Calculations on Hf substituting for Zr in Zr4FeCo (I422) (1 in 16) with HSE06 yield a substitution energy E_sub of -0.04 eV.

Calculations on the (001) facet of Rh3W (Pmmn, orthorhombic) (9.5 Å film) with HSEsol yield a vacuum work function of 5.10 eV.

With r2SCAN+rVV10, we obtain for B substituting for Al in ScIn2Al2N5 (Imm2) (1 in 10) a theoretical largest Eg near the Fermi energy of 1.972 eV and a theoretical occupied-unoccupied gap of 1.972 eV.

Calculations on AuPt3Zn4 (P4/mmm, tetragonal) with GGA-PBEsol (remark: without LO-TO splitting) yield a highest-frequency Γ mode without LO–TO splitting of 217 1/cm.

Calculations on the (101) facet of Ir3Si (I4/mcm, tetragonal) (4.4 Å film) with HSE06 (remark: doubtful: it includes the strain energy of another functional's geometry) yield an E_surf of 2.57 J/m2.

Calculations on a substitutional Sc impurity at the La site (ScLa) in fergusonite lanthanum orthoniobate (C2/c, monoclinic) (25% Sc) with HSE06 yield a lattice parameter a of 7.239 Å, a b of 11.34 Å, a length of lattice vector c of 5.159 Å, an average distance from the impurity site to the 8 nearest atoms of 2.321 Å and a lattice volume change on a per-atom basis of -5.735 %.

Calculations on a substitutional Sb impurity at the As site (SbAs) in As2O8SrZr (C2/m, monoclinic) (1 in 6) with mBEEF yield a theoretical largest Eg near the Fermi energy of 3.962 eV and a theoretical occupied-unoccupied gap of 3.962 eV.

With mBEEF, we obtain for a substitutional Ga impurity at the Si site (GaSi) in a sheet of SiS2 (silicon(IV) sulfide) (11.1% Ga) a theoretical largest Eg near the Fermi energy of 1.790 eV and a theoretical occupied-unoccupied gap of 0.000 eV.

With PET-MAD-S 1.6 (machine-learned potential), we obtain for a substitutional As impurity at the S site (AsS) (site 2 of 5) in ordered PbS0.625Se0.375 (Pm, monoclinic) (1 in 10) a substitution energy E_sub of 1.39 eV.

With r2SCAN+rVV10, we obtain for a neutral Mn-on-Mg antisite (next to 10 Mg and 2 Mn) in Mg14MnBi (P-6m2) (32-atom cell, from the pure elements) (remark: doubtful: it includes the strain energy of another functional's geometry) an E_f of 0.30 eV.

Calculations on a neutral B vacancy (site 4 of 4) in GaB2P3 (Cm) (24-atom cell, from the pure elements) with SevenNet-0+D3(BJ) (machine-learned potential) (remark: doubtful: the cell, or its vacuum, may be too small for this result) yield an E_f of 1.70 eV.

Calculations on a substitutional As impurity at the S site (AsS) (site 4 of 4) in GaIn3S4Te2 (Cm, monoclinic) (1 in 12) with HSEsol yield an electronic DOS in a window of about ±0.4 eV centered on the Fermi energy of 0.136 states/eV per atom.